With r2SCAN+rVV10, we obtain for an isolated W adatom on Cu(100) whose top layer contains Ni at a fraction of 1/4 (remark: functionals disagree on its spin; the added element's arrangement is assumed) a nearest-neighbor Cu distance at the saddle point of the minimum-barrier hop of 2.38 angstrom, a h$_{TS}$ of the easiest hop (zero at the clean surface's outermost atom) of 1.83 angstrom, a Bader charge at the transition state of the lowest-barrier hop of 0.26 e and an absolute Hirshfeld spin moment of the adatom at the saddle point of the easiest hop of 3.75 μ_B.